Within r2SCAN meta-GGA, dilute-limit Mo incorporation in Pd<sub>2</sub>B in Pnnm, #58 is found to have a solution energy of Mo on the Pd site of 1.16 eV, an E<sub>sol</sub>(Mo_Pd) at the solubility limit of 2.02 eV, a change in supercell volume on replacing one palladium atom with molybdenum of 1.3 Å³ and a Mo–vacancy binding energy for Mo on the Pd site of 0.01 eV.